Relaxed structures from a DFT study of an ordered monolayer of the carboxylic acid C13H10O2 (R-COOH → RCOO* + H*, R = biphenyl-4-yl, H* on a surface anion) on bare rutile SnO2(110)

They can include metastable forms, forms that only their symmetry keeps from distorting, and reference structures, such as a clean host or a free molecule. Many lattices were held, and may come from another functional. Learned potentials proposed many of the starting structures, and made any amorphous part.

A slab (26 C, 20 H, 36 O and 16 Sn atoms), relaxed in rev-vdW-DF2 with the first 24 atoms held:
98
Lattice="5.2423 3.6658 0 -3.8451 5.4987 0 0 0 42" pbc="T T F"
O 0.697 4.582 1
O 3.318 6.415 1
Sn -0.614 3.666 2.164
Sn 2.007 5.498 2.164
O 0.594 1.937 2.285
O 3.216 3.77 2.285
O -1.823 5.394 2.286
O 0.799 7.226 2.286
Sn 2.619 1.833 2.57
Sn 5.24 3.666 2.57
O 0.697 4.582 3.616
O 3.318 6.415 3.616
O 2.619 1.833 4.556
O 5.24 3.666 4.556
Sn 0.696 4.582 5.634
Sn 3.317 6.415 5.634
O 0.139 2.589 5.745
O 2.76 4.421 5.745
O -1.367 4.743 5.744
O 1.254 6.576 5.744
Sn 1.308 0.917 5.898
Sn 3.93 2.749 5.898
O 2.619 1.833 7.166
O 5.24 3.666 7.166
O 0.695 4.583 7.79
O 3.321 6.409 7.79
Sn -0.612 3.662 9.127
Sn 2.009 5.495 9.127
O 0.57 1.982 9.193
Sn 5.237 3.669 9.234
O 3.181 3.808 9.193
O -1.796 5.342 9.191
O 0.837 7.183 9.191
Sn -1.22 7.321 9.234
O 0.689 4.591 10.489
O 3.328 6.398 10.489
O 5.223 3.686 11.282
O -1.205 7.297 11.282
O 0.154 2.604 12.605
O 2.737 4.41 12.613
Sn 0.682 4.598 12.591
O -1.378 4.714 12.614
Sn -2.536 6.408 12.599
Sn 3.336 6.385 12.591
O 1.282 6.573 12.606
Sn 0.086 8.239 12.6
O 5.21 3.7 13.912
O -1.195 7.278 13.911
H 2.202 2.427 14.637
H -3.421 4.892 14.638
O -1.724 2.49 14.712
O 0.531 4.848 14.712
C -2.134 3.181 15.728
O 1.724 3.166 15.681
O -2.884 4.192 15.684
C 1.038 4.222 15.728
H -0.57 0.986 16.512
H -0.483 6.445 16.522
C -1.681 2.754 17.085
C 0.797 4.791 17.086
C -0.884 1.629 17.339
C 0.015 5.926 17.346
H 2.034 3.259 17.93
H -2.694 4.437 17.938
C -2.083 3.563 18.157
C 1.423 4.132 18.154
C -0.507 1.335 18.65
C -0.127 6.376 18.659
H 0.095 0.443 18.839
H -0.758 7.247 18.853
C 1.291 4.594 19.449
C -1.692 3.276 19.45
C -0.893 2.154 19.731
C 0.513 5.728 19.736
H -1.988 3.95 20.257
H 1.826 4.081 20.252
H 3.778 2.757 20.609
H -2.56 6.237 20.59
C -0.462 1.905 21.123
C 0.431 6.212 21.13
C 0.694 1.158 21.408
C 0.127 7.552 21.423
H -2.1 3.005 22.038
H 0.903 4.29 22.034
C -1.177 2.449 22.211
C 0.698 5.347 22.213
C 1.121 0.966 22.72
C 0.095 8.012 22.737
H 3.686 3.556 22.933
H -1.831 5.867 22.91
C -0.733 2.279 23.522
C 0.693 5.814 23.526
C 0.424 1.541 23.783
C 0.398 7.153 23.795
H -1.307 2.72 24.342
H 0.911 5.12 24.342
H 0.775 1.402 24.809
H 0.389 7.525 24.823

A slab (26 C, 20 H, 36 O and 16 Sn atoms), relaxed in rev-vdW-DF2 with the first 24 atoms held:
98
Lattice="5.2423 3.6658 0 -3.8451 5.4987 0 0 0 42" pbc="T T F"
O 0.697 4.582 1
O 3.318 6.415 1
Sn -0.614 3.666 2.164
Sn 2.007 5.498 2.164
O 0.594 1.937 2.285
O 3.216 3.77 2.285
O -1.823 5.394 2.286
O 0.799 7.226 2.286
Sn 2.619 1.833 2.57
Sn 5.24 3.666 2.57
O 0.697 4.582 3.616
O 3.318 6.415 3.616
O 2.619 1.833 4.556
O 5.24 3.666 4.556
Sn 0.696 4.582 5.634
Sn 3.317 6.415 5.634
O 0.139 2.589 5.745
O 2.76 4.421 5.745
O -1.367 4.743 5.744
O 1.254 6.576 5.744
Sn 1.308 0.917 5.898
Sn 3.93 2.749 5.898
O 2.619 1.833 7.166
O 5.24 3.666 7.166
O -1.912 2.75 7.77
O 0.694 4.569 7.768
Sn -0.61 3.662 9.117
Sn 2.01 5.495 9.075
O 0.568 1.979 9.202
O 3.186 3.812 9.184
O -1.784 5.348 9.188
O 0.83 7.175 9.163
Sn 1.398 9.157 9.242
Sn -1.221 7.33 9.265
O 0.718 4.598 10.441
O 3.293 6.408 10.447
O -1.195 7.334 11.334
O 1.395 9.122 11.28
O 0.149 2.571 12.414
Sn -1.908 2.753 12.526
Sn 0.704 4.555 12.515
O -1.35 4.741 12.457
Sn -2.549 6.389 12.634
O 2.754 4.444 12.677
O 1.277 6.529 12.726
Sn 0.117 8.253 12.659
O 2.585 1.878 13.947
O -3.827 5.492 13.938
O -1.536 2.982 14.647
O 0.376 4.272 14.633
H -0.925 7.251 14.908
C -0.564 3.609 15.21
H 5.028 3.605 15.326
O -0.291 7.298 16.303
O 4.919 3.629 16.395
C -0.521 3.57 16.695
H 1.484 4.354 16.813
H 2.73 6.432 16.891
C 0.349 8.173 16.929
C -1.625 3.11 17.427
C 0.622 3.999 17.383
C 0.335 8.178 18.415
H -1.03 6.517 18.517
H 0.302 0.674 18.619
C -1.59 3.102 18.816
C 0.654 3.975 18.773
C 4.935 3.604 19.15
C -0.441 7.232 19.097
H 1.561 4.321 19.273
H 2.773 6.406 19.351
C -0.453 3.537 19.529
C 4.915 3.576 20.539
C -0.459 7.209 20.487
C -0.426 3.532 21.014
H -1.084 6.466 20.986
H 0.285 0.634 21.081
H 1.71 3.906 21.195
C 0.297 8.128 21.244
H 2.688 6.826 21.269
C 0.772 3.746 21.729
C -1.597 3.315 21.769
C 0.283 8.102 22.726
H -0.692 6.165 22.899
H -0.146 0.869 22.979
C 0.798 3.737 23.124
C -1.574 3.311 23.164
C -0.276 7.021 23.433
C 4.669 3.665 23.478
H 1.745 3.905 23.644
H 2.739 6.806 23.716
C -0.375 3.519 23.849
C -0.295 7.002 24.827
H -0.354 3.513 24.942
C 4.652 3.645 24.871
H -0.735 6.145 25.343
H -0.165 0.822 25.422
C 0.246 8.063 25.556
H 0.232 8.047 26.648

A slab (26 C, 20 H, 36 O and 16 Sn atoms), relaxed in rev-vdW-DF2 with the first 24 atoms held:
98
Lattice="5.2423 3.6658 0 -3.8451 5.4987 0 0 0 42" pbc="T T F"
O 0.697 4.582 1
O 3.318 6.415 1
Sn -0.614 3.666 2.164
Sn 2.007 5.498 2.164
O 0.594 1.937 2.285
O 3.216 3.77 2.285
O -1.823 5.394 2.286
O 0.799 7.226 2.286
Sn 2.619 1.833 2.57
Sn 5.24 3.666 2.57
O 0.697 4.582 3.616
O 3.318 6.415 3.616
O 2.619 1.833 4.556
O 5.24 3.666 4.556
Sn 0.696 4.582 5.634
Sn 3.317 6.415 5.634
O 0.139 2.589 5.745
O 2.76 4.421 5.745
O -1.367 4.743 5.744
O 1.254 6.576 5.744
Sn 1.308 0.917 5.898
Sn 3.93 2.749 5.898
O 2.619 1.833 7.166
O 5.24 3.666 7.166
O -1.914 2.736 7.788
O 0.705 4.567 7.785
Sn -0.606 3.662 9.124
Sn 2.008 5.488 9.118
O 0.567 1.974 9.219
O 3.192 3.809 9.217
O -1.786 5.343 9.175
O 0.835 7.176 9.174
Sn -1.219 7.323 9.238
Sn 1.403 9.154 9.236
O 0.694 4.592 10.487
O 3.299 6.434 10.467
O -1.184 7.273 11.285
O 1.435 9.102 11.294
O 0.153 2.548 12.492
O 2.789 4.396 12.508
Sn 3.333 6.388 12.539
Sn 0.734 4.521 12.606
O -1.324 4.706 12.637
Sn -2.517 6.382 12.601
Sn 0.102 8.216 12.601
O 1.27 6.52 12.693
O 2.557 1.924 13.917
O 1.44 9.086 13.947
O -1.609 2.509 14.592
H -0.966 6.696 14.601
H 1.8 8.383 14.642
O 0.977 4.393 14.752
O -0.822 5.594 15.449
C 0.222 4.924 15.666
C 3.034 6.566 15.675
O 2.081 7.387 15.73
H -0.452 0.831 15.9
C -0.745 1.232 16.869
H 1.838 3.002 16.889
C 3.593 5.967 16.92
C 0.582 4.744 17.1
C 1.394 3.714 17.59
H -0.587 6.479 17.604
H -3.4 5.339 17.946
C -0.24 0.682 18.042
C 0.036 5.674 17.998
C 3.227 6.479 18.166
H 2.5 7.287 18.205
C 1.609 3.596 18.961
C -0.602 1.189 19.306
C -1.492 2.278 19.332
H 2.246 2.786 19.326
C 0.287 5.574 19.355
H -2.254 5.09 19.636
C 1.062 4.52 19.874
H -0.148 6.316 20.027
H -1.796 2.71 20.285
C -0.069 0.625 20.569
C -2.763 5.313 20.573
H 1.82 2.323 21.341
C 1.286 4.426 21.333
H -1.303 4.235 21.738
H 0.863 6.525 21.729
C 4.59 4.585 21.816
C -2.215 4.834 21.762
C 1.672 3.22 21.945
H 3.7 5.21 21.874
C 1.113 5.554 22.163
C -0.114 0.429 23.004
C -2.81 5.138 22.987
C 1.853 3.137 23.324
C 1.288 5.469 23.542
H 2.153 2.184 23.766
H -2.371 4.766 23.917
H 4.647 4.351 23.951
C 1.652 4.256 24.133
H 1.149 6.363 24.155
H 1.788 4.187 25.215

A slab (26 C, 20 H, 52 O and 24 Sn atoms), relaxed in rev-vdW-DF2 with the first 36 atoms held:
122
Lattice="-9.0874 1.8329 0 1.2239 -7.3316 0 0 0 42" pbc="T T F"
O -0.701 -4.583 1
O -7.167 -0.917 1
O -4.546 0.916 1
Sn -2.011 -5.499 2.164
Sn 0.61 -3.666 2.164
Sn -5.856 0 2.164
O -5.841 -5.604 2.286
O -3.22 -3.771 2.286
O -7.269 -3.562 2.285
O -0.599 -1.938 2.286
O -4.648 -1.729 2.285
O -2.027 0.104 2.285
Sn -5.245 -3.666 2.57
Sn -2.623 -1.833 2.57
Sn -0.002 0 2.57
O -0.701 -4.583 3.616
O -7.167 -0.917 3.616
O -4.546 0.916 3.616
O -5.245 -3.666 4.556
O -2.624 -1.833 4.556
O -0.003 0 4.556
Sn -0.701 -4.582 5.634
Sn -7.167 -0.917 5.634
Sn -4.546 0.916 5.634
O -1.258 -6.576 5.745
O -2.765 -4.422 5.744
O -7.725 -2.91 5.745
O -0.144 -2.589 5.744
O -5.103 -1.077 5.745
O -6.61 1.077 5.744
Sn -6.555 -4.582 5.898
Sn -3.934 -2.749 5.898
Sn -1.313 -0.916 5.898
O -5.245 -3.666 7.166
O -2.623 -1.833 7.166
O -0.002 0 7.166
O -3.329 -6.411 7.776
O -0.7 -4.585 7.767
O -7.171 -0.905 7.768
Sn -2.017 -5.501 9.097
Sn 0.61 -3.661 9.09
Sn -5.856 0.003 9.098
O -5.812 -5.642 9.226
O -3.191 -3.821 9.172
O -7.298 -3.515 9.206
O -0.566 -1.979 9.182
Sn -2.628 -1.834 9.245
O -4.685 -1.682 9.157
O -2.06 0.153 9.18
Sn -5.24 -3.659 9.259
Sn -0.009 0.002 9.254
O -0.712 -4.58 10.423
O -7.148 -0.917 10.437
O -4.552 0.908 10.474
O -5.185 -3.661 11.327
O -2.678 -1.804 11.274
O -0.02 -0.016 11.326
O -7.721 -2.939 12.442
O -0.126 -2.574 12.413
Sn -0.703 -4.552 12.489
Sn -7.179 -0.949 12.51
O -1.237 -6.535 12.594
Sn -6.534 -4.589 12.573
O -2.748 -4.445 12.598
Sn -1.362 -0.942 12.645
Sn -4.534 0.901 12.562
Sn -3.891 -2.734 12.722
O -5.143 -1.082 12.665
O -6.617 1.034 12.692
O -7.866 -5.457 13.992
O -5.287 -3.685 13.985
O -2.56 -1.872 13.954
O -0.359 -4.351 14.579
O -4.37 0.874 14.636
H -4.979 -4.343 14.738
O -7.528 -1.248 14.659
H -8.671 1.344 14.702
C -8.371 -2.096 15.15
C -3.81 -6.212 15.724
H -3.224 -0.874 15.667
O -4.717 -5.346 15.848
C -8.085 -2.705 16.467
H -6.021 -2.066 16.519
H -0.985 -5.366 16.653
C -3.64 -0.721 16.666
C -4.598 0.283 16.882
C -6.793 -2.66 17.012
C 0.017 -5.33 17.084
H -2.466 -2.294 17.515
C -3.227 -1.533 17.712
C -6.48 -3.446 18.116
C 0.333 -6.097 18.195
C -5.135 0.454 18.166
H -4.677 -6.117 18.334
H -5.452 -3.467 18.482
H -0.439 -6.717 18.659
C -7.442 -4.283 18.707
H -2.872 -3.952 18.819
C -3.748 -1.373 19.009
H -0.397 -1.345 18.979
C -4.713 -0.364 19.214
C -7.069 -5.224 19.784
C -2.841 -3.561 19.84
C -8.807 0.797 19.78
C -3.289 -2.252 20.107
H -5.173 -0.239 20.197
H -2.048 -5.4 20.629
H 0.255 -2.971 20.726
C -6.167 -4.86 20.799
H -5.76 -3.845 20.823
C -8.431 -0.122 20.758
C -2.383 -4.386 20.866
C -3.27 -1.806 21.44
H -3.59 -0.786 21.673
C -5.801 -5.777 21.785
C -7.542 0.256 21.767
C -2.365 -3.925 22.184
C -2.814 -2.632 22.466
H -7.251 -0.462 22.538
H -5.106 -5.471 22.57
H -2.001 -4.568 22.988
H -2.793 -2.259 23.492

A slab (26 C, 20 H, 52 O and 24 Sn atoms), relaxed in rev-vdW-DF2 with the first 36 atoms held:
122
Lattice="7.8635 5.4987 0 -3.8451 5.4987 0 0 0 42" pbc="T T F"
O 0.697 4.582 1
O 3.318 6.415 1
O 5.939 8.248 1
Sn -0.614 3.666 2.164
Sn 2.007 5.498 2.164
Sn 4.628 7.331 2.164
O 0.594 1.937 2.285
O 3.216 3.77 2.285
O -1.823 5.394 2.286
O 5.837 5.603 2.285
O 0.799 7.226 2.286
O 3.42 9.059 2.286
Sn 2.619 1.833 2.57
Sn 5.24 3.666 2.57
Sn 7.861 5.499 2.57
O 0.697 4.582 3.616
O 3.318 6.415 3.616
O 5.939 8.248 3.616
O 2.619 1.833 4.556
O 5.24 3.666 4.556
O 7.861 5.499 4.556
Sn 0.696 4.582 5.634
Sn 3.317 6.415 5.634
Sn 5.939 8.248 5.634
O 0.139 2.589 5.745
O 2.76 4.421 5.745
O -1.367 4.743 5.744
O 5.381 6.254 5.745
O 1.254 6.576 5.744
O 3.875 8.409 5.744
Sn 1.308 0.917 5.898
Sn 3.929 2.749 5.898
Sn 6.551 4.582 5.898
O 2.619 1.833 7.166
O 5.24 3.666 7.166
O 7.861 5.499 7.166
O -1.919 2.745 7.777
O 0.697 4.574 7.769
O 3.323 6.41 7.771
Sn -0.617 3.659 9.094
Sn 2.01 5.496 9.097
Sn 4.634 7.331 9.104
O 0.563 1.974 9.223
O 3.183 3.81 9.189
O -1.794 5.347 9.207
O 5.813 5.654 9.173
O 0.828 7.175 9.172
O 3.463 9.013 9.152
Sn 1.403 9.163 9.236
Sn -1.223 7.328 9.254
Sn 4.014 10.989 9.26
O 0.675 4.576 10.429
O 3.329 6.425 10.441
O -1.926 2.762 10.48
O -1.209 7.308 11.326
O 1.452 9.157 11.254
O 4.001 10.948 11.333
O 2.768 4.388 12.393
O 1.261 6.549 12.437
Sn 0.726 4.573 12.493
Sn 3.317 6.386 12.521
O 0.157 2.594 12.613
O 5.376 6.253 12.605
Sn -2.539 6.392 12.596
Sn 5.947 8.233 12.57
Sn 0.156 8.262 12.616
O -1.322 4.724 12.706
O 3.895 8.358 12.685
Sn 2.672 10.033 12.714
O 1.375 9.128 13.948
O 2.606 1.856 13.971
O -3.813 5.5 13.972
O 1.098 4.755 14.624
O 3.015 6.021 14.627
H -3.308 4.946 14.718
H -0.883 6.845 14.729
O 6.049 8.054 14.67
C 2.257 5.092 15.1
C -2.041 3.221 15.755
O -2.607 4.346 15.836
H 6.928 6.28 15.939
C 2.787 4.298 16.226
H 4.709 5.271 16.163
H 1.005 3.099 16.466
C 4.128 4.462 16.604
C 2.04 3.244 16.779
C 6.823 6.747 16.919
C -1.582 2.539 17
C 4.718 3.569 17.487
C 2.634 2.357 17.668
H 1.922 9.204 17.756
H 2.745 7.144 17.981
C 0.147 7.989 18.027
H 3.853 10.599 17.968
H 2.048 1.518 18.051
C 7.246 6.09 18.066
C -1.668 3.168 18.25
H -2.065 4.183 18.315
C 2.164 6.706 18.798
C 0.798 7.022 18.936
C -0.714 1.204 19.328
C -1.239 2.508 19.398
H 3.835 5.557 19.526
C 2.778 5.801 19.663
H 3.079 9.544 19.872
C 0.07 6.399 19.965
H -0.986 6.644 20.109
H -1.332 3.005 20.367
C -0.241 0.49 20.533
C 2.042 5.191 20.682
C 3.609 10.096 20.653
C 0.686 5.495 20.83
H 2.526 4.479 21.356
H 0.577 2.254 21.483
C 0.416 1.176 21.571
H 0.1 5.037 21.632
H 3.937 8.33 21.84
C 4.088 9.41 21.768
C -2.944 5.987 22.683
C -3.114 4.603 22.786
H 1.423 1.035 23.472
H -2.735 4.066 23.658

A slab (26 C, 20 H, 52 O and 24 Sn atoms), relaxed in rev-vdW-DF2 with the first 36 atoms held:
122
Lattice="-9.0874 1.8329 0 1.2239 -7.3316 0 0 0 42" pbc="T T F"
O -0.701 -4.583 1
O -7.167 -0.917 1
O -4.546 0.916 1
Sn -2.011 -5.499 2.164
Sn 0.61 -3.666 2.164
Sn -5.856 0 2.164
O -5.841 -5.604 2.286
O -3.22 -3.771 2.286
O -7.269 -3.562 2.285
O -0.599 -1.938 2.286
O -4.648 -1.729 2.285
O -2.027 0.104 2.285
Sn -5.245 -3.666 2.57
Sn -2.623 -1.833 2.57
Sn -0.002 0 2.57
O -0.701 -4.583 3.616
O -7.167 -0.917 3.616
O -4.546 0.916 3.616
O -5.245 -3.666 4.556
O -2.624 -1.833 4.556
O -0.003 0 4.556
Sn -0.701 -4.582 5.634
Sn -7.167 -0.917 5.634
Sn -4.546 0.916 5.634
O -1.258 -6.576 5.745
O -2.765 -4.422 5.744
O -7.725 -2.91 5.745
O -0.144 -2.589 5.744
O -5.103 -1.077 5.745
O -6.61 1.077 5.744
Sn -6.555 -4.582 5.898
Sn -3.934 -2.749 5.898
Sn -1.313 -0.916 5.898
O -5.245 -3.666 7.166
O -2.623 -1.833 7.166
O -0.002 0 7.166
O -0.698 -4.59 7.746
O -7.14 -0.901 7.773
O -4.57 0.899 7.774
Sn -8.461 -1.824 9.039
Sn -2.03 -5.512 9.051
O -5.809 -5.648 9.222
O -3.189 -3.822 9.169
O -7.3 -3.518 9.207
O -0.56 -1.987 9.158
O -4.681 -1.682 9.192
Sn -5.853 0 9.154
O -2.059 0.154 9.179
Sn -5.239 -3.664 9.27
Sn -2.62 -1.834 9.253
Sn -0.004 -0.007 9.262
O -0.706 -4.57 10.354
O -3.3 -6.399 10.479
O -7.195 -0.931 10.466
O -5.219 -3.651 11.335
O -2.598 -1.856 11.286
O -0.023 -0.041 11.326
Sn -0.704 -4.583 12.345
O -5.116 -1.076 12.541
O -1.232 -6.527 12.608
Sn -6.55 -4.602 12.62
O -2.715 -4.44 12.646
O -7.767 -2.937 12.594
Sn -7.155 -0.94 12.56
Sn -4.53 0.903 12.594
O -6.592 1.054 12.599
Sn -3.894 -2.725 12.717
O -0.137 -2.652 12.655
Sn -1.349 -0.945 12.712
O -7.864 -5.474 13.967
O -5.253 -3.692 13.968
O -2.618 -1.835 13.976
O -7.123 -1.018 14.639
H -4.925 -4.362 14.731
O -4.394 0.78 14.67
H -8.802 1.186 14.739
C -8.142 -0.953 15.464
O 0.287 -1.735 15.673
C -5.185 1.012 15.68
O -4.721 -5.317 15.782
H -3.441 -1.066 15.98
H -6.52 -3.042 16.063
C 0.599 -4.005 16.224
H -1.453 -3.394 16.509
C -7.52 -3.152 16.486
C -0.695 -4.144 16.757
C -4.19 -1.02 16.775
C -5.143 0.01 16.774
C -7.817 -4.205 17.34
C -0.994 -5.222 17.58
H -7.031 -4.919 17.593
H -3.432 -2.745 17.801
C -4.207 -1.976 17.785
C -6.115 0.05 17.786
H -6.873 0.833 17.763
C -0.003 -6.164 17.927
H -2.008 -5.341 17.971
H -0.255 -1.38 17.955
H -4.363 -4.546 18.639
C -5.18 -1.951 18.803
C -0.886 -1.156 18.818
C -6.142 -0.924 18.775
C -1.501 0.105 18.916
H -6.943 -0.905 19.519
C -4.692 -4.265 19.644
H -0.657 -3.123 19.667
C -1.13 -2.142 19.774
C -5.184 -2.968 19.874
C -2.367 0.345 19.998
H -1.616 -6.007 20.106
H -4.267 -6.21 20.464
C -4.648 -5.207 20.671
C -1.991 -1.892 20.845
C -2.608 -0.643 20.952
C -5.65 -2.656 21.164
H -6.019 -1.649 21.374
H -2.193 -2.67 21.585
H -3.283 -0.437 21.787
C -5.104 -4.878 21.949
C -5.611 -3.598 22.189
H -5.072 -5.616 22.754
H -5.972 -3.33 23.185

A slab (13 C, 10 H, 34 O and 16 Sn atoms), relaxed in rev-vdW-DF2 with the first 24 atoms held:
73
Lattice="-6.4663 3.6658 0 -5.2423 -3.6658 0 0 0 42" pbc="T T F"
O -7.167 -0.917 1
O -4.546 0.916 1
Sn -5.856 0 2.164
Sn -3.235 1.833 2.164
O -4.648 -1.729 2.285
O -9.686 -0.105 2.286
O -2.027 0.104 2.285
O -7.065 1.728 2.286
Sn -2.623 -1.833 2.57
Sn -0.002 0 2.57
O -7.167 -0.917 3.616
O -4.546 0.916 3.616
O -2.624 -1.833 4.556
O -0.003 0 4.556
Sn -7.167 -0.917 5.634
Sn -4.546 0.916 5.634
O -5.103 -1.077 5.745
O -9.231 -0.756 5.744
O -2.482 0.756 5.745
O -6.61 1.077 5.744
Sn -3.934 -2.749 5.898
Sn -1.313 -0.916 5.898
O -2.623 -1.833 7.166
O -0.002 0 7.166
O -7.177 -0.914 7.772
O -4.534 0.911 7.772
Sn -5.855 -0.003 9.078
Sn -3.233 1.831 9.115
O -4.683 -1.691 9.189
O -9.658 -0.16 9.185
O -2.052 0.155 9.187
O -7.025 1.687 9.188
Sn -9.087 1.83 9.233
Sn -6.467 3.664 9.276
O -4.554 0.886 10.447
O -7.152 -0.893 10.45
O -9.082 1.822 11.258
O -6.466 3.66 11.362
O -9.242 -0.781 12.449
Sn -7.192 -0.903 12.527
O -2.45 0.756 12.461
Sn -4.505 0.888 12.517
O -5.139 -1.074 12.695
Sn -10.36 0.934 12.657
O -6.551 1.05 12.729
Sn -7.805 2.703 12.654
O -9.077 1.809 13.929
O -0.005 -0.002 14.032
O -7.494 -1.225 14.658
O -4.146 1.139 14.663
H -6.064 3.05 14.68
C -3.002 1.514 15.14
H -3.839 -0.877 16.004
C -2.455 0.751 16.285
C -2.954 -0.536 16.54
H -6.166 -1.466 16.768
C -6.539 -2.477 16.951
C -2.25 -1.403 17.368
H -9.057 1.23 17.471
C -0.617 0.327 17.802
C -7.518 2.662 17.986
H -4.81 2.469 18.053
H -4.968 -2.984 18.326
C -5.304 1.723 18.684
C -6.708 1.691 18.752
H -3.442 0.814 19.277
C -4.531 0.783 19.364
C -7.315 0.683 19.523
H -8.405 0.648 19.607
C -5.149 -0.21 20.128
C -6.543 -0.256 20.206
H -4.544 -0.949 20.661
H -7.034 -1.026 20.806

A slab (13 C, 10 H, 34 O and 16 Sn atoms), relaxed in rev-vdW-DF2 with the first 24 atoms held:
73
Lattice="5.2423 3.6658 0 -3.8451 5.4987 0 0 0 42" pbc="T T F"
O 0.697 4.582 1
O 3.318 6.415 1
Sn -0.614 3.666 2.164
Sn 2.007 5.498 2.164
O 0.594 1.937 2.285
O 3.216 3.77 2.285
O -1.823 5.394 2.286
O 0.799 7.226 2.286
Sn 2.619 1.833 2.57
Sn 5.24 3.666 2.57
O 0.697 4.582 3.616
O 3.318 6.415 3.616
O 2.619 1.833 4.556
O 5.24 3.666 4.556
Sn 0.696 4.582 5.634
Sn 3.317 6.415 5.634
O 0.139 2.589 5.745
O 2.76 4.421 5.745
O -1.367 4.743 5.744
O 1.254 6.576 5.744
Sn 1.308 0.917 5.898
Sn 3.93 2.749 5.898
O 2.619 1.833 7.166
O 5.24 3.666 7.166
O -1.91 2.751 7.767
O 0.69 4.569 7.772
Sn -0.61 3.663 9.117
Sn 2.009 5.495 9.066
O 0.562 1.975 9.211
O 3.189 3.817 9.179
O -1.795 5.341 9.198
O 0.84 7.181 9.156
Sn -1.218 7.328 9.235
Sn 1.394 9.157 9.276
O 3.292 6.398 10.431
O 0.717 4.61 10.453
O -1.174 7.329 11.26
O 1.372 9.127 11.367
O 0.147 2.59 12.394
Sn -1.903 2.738 12.487
Sn 0.69 4.573 12.538
O -1.38 4.725 12.459
Sn 1.35 0.944 12.615
O 2.749 4.448 12.722
O 1.298 6.549 12.738
Sn 0.047 8.207 12.705
O 2.584 1.819 13.941
O 0.02 0.019 14.027
O -1.483 2.904 14.623
H -0.39 0.653 14.656
O 0.249 4.41 14.668
C -0.849 3.918 15.122
H -0.149 6.283 16.214
C -1.494 4.6 16.264
H 2.21 6.77 16.471
C -1.045 5.865 16.672
C -2.679 4.08 16.809
C -1.788 6.605 17.584
C 1.828 8.491 17.719
H 2.408 2.1 17.874
C 0.845 0.617 18.11
H 0.889 8.084 18.1
H 0.727 3.341 18.241
C 0.015 1.442 19.014
C 0.075 2.848 18.966
H -0.675 4.719 19.722
C -0.725 3.63 19.796
C 4.365 4.516 19.929
H 4.315 3.428 20.012
C -1.611 3.027 20.692
C 3.559 5.299 20.754
H -2.244 3.641 21.336
H 2.874 4.816 21.455

A slab (13 C, 10 H, 34 O and 16 Sn atoms), relaxed in rev-vdW-DF2 with the first 24 atoms held:
73
Lattice="5.2423 3.6658 0 -3.8451 5.4987 0 0 0 42" pbc="T T F"
O 0.697 4.582 1
O 3.318 6.415 1
Sn -0.614 3.666 2.164
Sn 2.007 5.498 2.164
O 0.594 1.937 2.285
O 3.216 3.77 2.285
O -1.823 5.394 2.286
O 0.799 7.226 2.286
Sn 2.619 1.833 2.57
Sn 5.24 3.666 2.57
O 0.697 4.582 3.616
O 3.318 6.415 3.616
O 2.619 1.833 4.556
O 5.24 3.666 4.556
Sn 0.696 4.582 5.634
Sn 3.317 6.415 5.634
O 0.139 2.589 5.745
O 2.76 4.421 5.745
O -1.367 4.743 5.744
O 1.254 6.576 5.744
Sn 1.308 0.917 5.898
Sn 3.93 2.749 5.898
O 2.619 1.833 7.166
O 5.24 3.666 7.166
O -1.928 2.758 7.765
O 0.692 4.584 7.77
Sn -0.627 3.659 9.082
Sn 2.019 5.507 9.073
Sn 2.616 1.838 9.242
O 0.551 1.981 9.193
O 3.188 3.824 9.182
O -1.793 5.345 9.208
O 0.835 7.18 9.203
Sn 5.239 3.664 9.285
O 0.712 4.57 10.396
O 3.314 6.409 10.479
O 2.6 1.867 11.277
O 5.221 3.668 11.369
Sn 0.699 4.583 12.395
O -1.328 4.752 12.559
Sn 3.296 6.445 12.589
O 1.237 6.538 12.648
Sn 1.332 0.947 12.684
O 0.123 2.639 12.666
Sn 3.875 2.728 12.714
O 2.717 4.457 12.679
O 2.578 1.855 13.967
O 1.433 9.092 13.979
O -1.891 2.918 14.677
H -0.325 0.503 14.771
C -0.891 2.651 15.48
H -1.512 5.323 15.473
O -0.572 1.481 15.82
C -0.109 3.78 16.032
C -0.56 5.103 15.957
C 0.174 6.126 16.546
H -0.221 7.139 16.469
H 1.5 2.491 16.658
C 1.123 3.514 16.66
H 0.944 8.58 17.092
C 1.846 4.536 17.248
C 1.374 5.869 17.237
H 2.804 4.298 17.71
C 1.737 8.299 17.783
C 2.105 6.947 17.939
H 0.69 1.183 18.316
C -2.845 5.646 18.471
C -2.062 2.997 18.808
H 3.498 5.632 18.972
C -1.778 5.345 19.322
C -1.388 4.013 19.481
H -1.247 6.142 19.848
H -0.553 3.761 20.138
